clean TiN (100) facet, reaction [C4H9S]* + CCTBA → [C4H9S]Co2(CO)5(C6H10)* + CO (CCTBA = dicobalt hexacarbonyl tert-butylacetylene) at a full inhibitor layer of butanethiol (bound by BuSH → C4H9S* + ½ H2; 5.6 per nm²), supercell area 1.78 nm², p_gas = 10 Pa by transition-state theory on optB88-vdW//r2SCAN+rVV10 (remark: not checked against measurements; from a constrained structure, not a true saddle; its electronic state is in doubt; the reference layer relaxed to a lower form; with estimated vibrations) → Arrhenius activation energy of the reaction from the adsorbed state at 250 °C 6.29 eV, log k (base 10, k in s⁻¹) for the surface reaction from the adsorbed state at 250 °C -47.7
wurtzite CoO(0001) with 5.7 bridging OH per nm² (a model of native cobalt oxide), tricarbonyl(trimethylenemethane)ruthenium adsorbed on a full inhibitor layer of butanethiol (bound by BuSH + OH* → C4H9S* + H2O; 5.7 per nm²), less one molecule per cell,, simulation cell cross-section 1.40 nm² by transition-state theory on r2SCAN+rVV10 (remark: not checked against measurements; with estimated vibrations) → 150 °C rate constant for desorption as the intact molecule, as log10(k/s⁻¹) 12.8
bare (110) face of tungsten, reaction C4H4N* + H2O → pyrrole + OH* at a full inhibitor layer of pyrrole (bound by pyrrole → C4H4N* + ½ H2; 4.7 per nm²), simulation cell cross-section 1.48 nm² by r2SCAN+rVV10 → d_TS(H–C) of the bond formed in the reaction 1.45 Å, O–H separation at the saddle point for the bond that breaks 1.25 Å, smallest of the 8 scissile carbon–tungsten bond distances at the transition state 2.19 Å, longest carbon–tungsten distance in the transition state among the 8 such bonds broken in the reaction 2.72 Å, N–W separation at the saddle point for the bond that breaks 2.10 Å, lower bound on ν_imag of the transition state 1462 cm-1
amorphous MoO₃ slab with a surface OH density of 4.1 per nm², modeling the native oxide on molybdenum, reaction O-H* + Ru(EtCp)2 → O-Ru(EtCp)* + EtCpH (Ru(EtCp)2 = bis(ethylcyclopentadienyl)ruthenium) at a full inhibitor layer of butylphosphonic acid (bound by BuPO3H2 + OH* → PC4H10O3* + H2O; 3.4 per nm²), less one molecule per cell,, simulation cell cross-section 1.46 nm² by r2SCAN+rVV10 (remark: not checked against measurements; one patch of a glass that a learned potential made; the reference layer relaxed to a lower form) → overall energy change of reaction from isolated reactants to isolated products 0.83 eV
bare (111) face of platinum, reaction Ru(EtCp)(dmpd) → Ru(EtCp)* + dmpd* (Ru(EtCp)(dmpd) = (2,4-dimethylpentadienyl)(ethylcyclopentadienyl)ruthenium), simulation cell cross-section 1.07 nm² by RPBE//r2SCAN+rVV10 (remark: r2SCAN+rVV10 missed its lab check on barriers; a higher saddle may lie on the way; crowded by its periodic images; its electronic state is in doubt; the adsorbed molecule has a nearly broken bond; the saddle may be that of another motion) → activation barrier relative to the adsorbed state 0.86 eV
bare c-TaN(100) (distorted), reaction Ru(EtCp)2 → C14H17Ru* + H* (by C-H scission, on the surface's metal atoms; Ru(EtCp)2 = bis(ethylcyclopentadienyl)ruthenium), supercell area 1.54 nm², p_gas = 10 Pa by transition-state theory on optB88-vdW//r2SCAN+rVV10 (remark: r2SCAN+rVV10 missed its lab check on sticking probabilities; a higher saddle may lie on the way; a structure isn't fully relaxed; its electronic state is in doubt; the ideal slab's distortion is peculiar to this cell; with estimated vibrations) → log k (base 10, k in s⁻¹) for the surface reaction from the adsorbed state at 250 °C 3.0
clean NiAl (110) facet, reaction MoO2Cl2 → MoOCl2* + O* at a full inhibitor layer of butanethiol (bound by BuSH → C4H9S* + ½ H2; 6.5 per nm²), less one molecule per cell,, supercell area 0.92 nm², p_gas = 10 Pa by transition-state theory on optB88-vdW//r2SCAN+rVV10 (remark: not checked against measurements; from a constrained structure, not a true saddle; the adsorbed precursor is ionized, so this holds only at about one per cell; the inhibitors move aside, over an unknown barrier; the rate leaves out the wait in a deeper state, so may be far too fast; the reference layer relaxed to a lower form; the top may be a constrained point on the way into the layer; with estimated vibrations) → log k (base 10, k in s⁻¹) for the surface reaction from the adsorbed state at 400 °C 5.3
amorphous HfO2 with 6.7 OH per nm², reaction O-H* + Hf(NO3)4 → O-Hf(NO3)3* + HNO3 at a full inhibitor layer of acetylacetone (enol) (bound by Hacac + OH* → C5H7O2* + H2O; 3.3 per nm²), 1.19 nm² cell, gas at 10 Pa by transition-state theory on optB88-vdW//r2SCAN+rVV10 (remark: not checked against measurements; one patch of a glass that a learned potential made; the inhibitors move aside, over an unknown barrier; with estimated vibrations) → Arrhenius activation energy for desorption of the gaseous product at 250 °C 0.79 eV, lg(k_des/s⁻¹) for gaseous product desorption, T = 250 °C 9.9
Si0.5Ge0.5(100)-(2×1), with one Cl on each dimer atom, (tert-butyl)phosphine adsorbed, 1.22 nm² cell by HSE06-D3(BJ)//r2SCAN+rVV10 (remark: not checked against measurements; a lower, reacted state exists; one random arrangement of the alloy) → molecular adsorption energy (negative if bound) -0.47 eV
β-Si₃N₄(0001) slab with coverages of 6.0 nm⁻² for Si-H and 6.0 nm⁻² for NH, bis(cyclopentadienyl)ruthenium adsorbed, simulation cell cross-section 1.50 nm² by optB88-vdW//r2SCAN+rVV10 (remark: not checked against measurements) → molecular adsorption energy (negative if bound) -0.73 eV
dried amorphous SiO2, with strained, exposed Si and 1.4 free OH per nm², reaction RuCp2 → Ru(C5H5)* + C5H5* (opening one of the surface's Si-O bonds; RuCp2 = bis(cyclopentadienyl)ruthenium), 1.45 nm² cell by rev-vdW-DF2//r2SCAN+rVV10 (remark: r2SCAN+rVV10 missed its lab check on barriers; an unconfirmed saddle; one patch of a glass that a learned potential made; the slab has a lower form) → activation barrier relative to the adsorbed state 1.17 eV, ΔE_TS (vs. separated reactants) 0.43 eV
bare Cu(111), reaction Ru(acac)2(CO)2 → Ru(acac)(CO)2* + acac* (Ru(acac)2(CO)2 = bis(acetylacetonato)dicarbonylruthenium), 1.48 nm² cell by r2SCAN+rVV10 → q_Bader of the reacting Ru atom at the transition state 0.88 e
OH-terminated a-WO₃ (4.1 OH/nm²) as a model for tungsten native oxide, reaction Mo(PhEt)2 → Mo(PhEt)* + PhEt (Mo(PhEt)2 = bis(ethylbenzene)molybdenum), supercell area 1.46 nm², p_gas = 10 Pa by transition-state theory on r2SCAN+rVV10 (remark: this method missed its lab check on sticking probabilities; a lower path may exist; an electron probably moves on adsorption; an upper limit; from a constrained structure, not a true saddle; its electronic state is in doubt; one patch of a glass that a learned potential made; the adsorbed molecule is an ion; with estimated vibrations) → Arrhenius activation energy of the reaction from the adsorbed state at 250 °C 1.12 eV, log10 A (s⁻¹), reaction from the adsorbed state, 250 °C 11.1, log k (base 10, k in s⁻¹) for the surface reaction from the adsorbed state at 250 °C 0.3
bare amorphous Al2O3, HfCl4 adsorbed on a full inhibitor layer of aniline (bound by aniline → C6H6N* + H*; 2.7 per nm²), less one molecule per cell,, 1.11 nm² cell, gas at 10 Pa by transition-state theory on rev-vdW-DF2//r2SCAN+rVV10 (remark: not checked against measurements; one patch of a glass that a learned potential made; with estimated vibrations) → base-10 logarithm of the equilibrium fractional coverage of the intact adsorbate at 250 °C, without reactions -0.2
amorphous Ta₂O₅ with 4.7 OH/nm², reaction O-H* + MoCl5 → O-MoCl4* + HCl at a full inhibitor layer of butanethiol (bound by BuSH + OH* → C4H9S* + H2O; 3.1 per nm²), less one molecule per cell,, simulation cell cross-section 1.27 nm² by HSE06-D3(BJ)//r2SCAN+rVV10 (remark: not checked against measurements; one patch of a glass that a learned potential made; the slab has a lower form) → overall energy change of reaction from isolated reactants to isolated products -1.11 eV
bare Co(0001), bis(ethylcyclopentadienyl)ruthenium adsorbed on a full inhibitor layer of acetic acid (bound by AcOH → C2H3O2* + ½ H2; 6.8 per nm²), less one molecule per cell,, 1.47 nm² cell by transition-state theory on optB88-vdW//r2SCAN+rVV10 (remark: not checked against measurements; with estimated vibrations) → 150 °C rate constant for desorption as the intact molecule, as log10(k/s⁻¹) 9.8, 250 °C rate constant for desorption as the intact molecule, as log10(k/s⁻¹) 11.4, 350 °C rate constant for desorption as the intact molecule, as log10(k/s⁻¹) 12.5
bare (111) face of rhodium, inhibitor layer of butanethiol (bound by BuSH → C4H9S* + ½ H2), grafting density 1.0 molecules/nm², 0.99 nm² simulation cell by r2SCAN+rVV10 → work function Φ 4.23 eV
disordered RuO2 layer on Ru(0001), with 3.8 OH per nm² (a model of ruthenium's native oxide), carrying the product of MoCl5 → MoCl4* + Cl*, reaction MoCl4* + H2 → MoHCl3* + HCl, supercell area 1.57 nm², p_gas = 10 Pa by transition-state theory on rev-vdW-DF2//r2SCAN+rVV10 (remark: not checked against measurements; its electronic state is in doubt; one patch of a glass that a learned potential made; the precursor's own reaction is doubtful) → Arrhenius activation energy for desorption of the gaseous product at 250 °C 0.75 eV, lg(k_des/s⁻¹) for gaseous product desorption, T = 250 °C 9.0
bare Ge(100), with buckled dimers (p(2×2)), Si3H8 adsorbed, 1.28 nm² cell, gas at 10 Pa by transition-state theory on HSE06-D3(BJ)//r2SCAN+rVV10 (remark: not checked against measurements) → base-10 logarithm of the equilibrium fractional coverage of the intact adsorbate at 250 °C, without reactions -3.9
clean C54-TiSi₂(001) surface, H2 adsorbed on a full inhibitor layer of acetylacetone (enol) (bound by Hacac → C5H7O2* + H*; 2.6 per nm²), simulation cell cross-section 1.57 nm² by optB88-vdW//r2SCAN+rVV10 (remark: r2SCAN+rVV10 missed its lab check on layers' densities and losses; the slab has a lower form) → molecular adsorption energy (negative if bound) -0.09 eV
Si(100)-(2×1), with one NH2 and one H on each dimer, and every NH2 on the same side of the row, reaction Si-H* + MoOCl4 → Si-(MoOCl4·H)*, 1.18 nm² cell, gas at 10 Pa by transition-state theory on rev-vdW-DF2//r2SCAN+rVV10 (remark: this method missed its lab check on sticking probabilities; an electron probably moves on adsorption; with estimated vibrations) → log k (base 10, k in s⁻¹) for the surface reaction from the adsorbed state at 250 °C 2.5
bare (0001) face of ruthenium, tricarbonyl(trimethylenemethane)ruthenium adsorbed on a full inhibitor layer of benzenethiol (bound by PhSH → C6H5S* + ½ H2; 1.9 per nm²), less one molecule per cell,, simulation cell cross-section 1.57 nm² by r2SCAN+rVV10 → minimum adsorbate–surface Ru–Ru distance 2.62 Å, d_min(C_molecule–Ru_surface) 1.96 Å, precursor Ru height relative to the top of the undisturbed layer (highest heavy atom) 0.1 Å, q_Bader of the adsorbed molecule -1.28 e
product state of O-H* + Ru(cymene)(chd) → O-Ru(cymene)(chd·H)* on amorphous TiO₂ with 4.1 OH per nm², reaction Ru(cymene)(chd·H)* + H2 → RuH(cymene)(chd·H)* + H* (with that H on an atom that held the fragment, and then RuC16H24 leaves to the gas), supercell area 1.46 nm², p_gas = 10 Pa by transition-state theory on optB88-vdW//r2SCAN+rVV10 (remark: not checked against measurements; a lower path may exist; an upper limit; one patch of a glass that a learned potential made) → log10 of the net rate per site in s⁻¹ at 150 °C, for this reaction in the absence of competing ones -13.0, log10 of the net rate per site in s⁻¹ at 250 °C, for this reaction in the absence of competing ones -9.1, log10 of the net rate per site in s⁻¹ at 350 °C, for this reaction in the absence of competing ones -6.3, log10 of the net rate per site in s⁻¹ at 450 °C, for this reaction in the absence of competing ones -4.6
bare (110) face of tantalum, (dimethylamino)trimethylsilane adsorbed, simulation cell cross-section 1.23 nm² by optB88-vdW//r2SCAN+rVV10 (remark: not checked against measurements) → molecular adsorption energy (negative if bound) -1.03 eV
Cu2O(100) with 5.6 bridging OH per nm² (a model of copper's native oxide), carrying the product of O-H* + CoCp2 → O-Co(C5H5)* + CpH, reaction Co(C5H5)* + H2 → CoH* + CpH, simulation cell cross-section 1.43 nm² by HSE06-D3(BJ)//r2SCAN+rVV10 (remark: not checked against measurements; its electronic state is in doubt; the precursor's own reaction is doubtful) → overall energy change of reaction from isolated reactants to isolated products 1.87 eV, E_des of the gaseous product 1.00 eV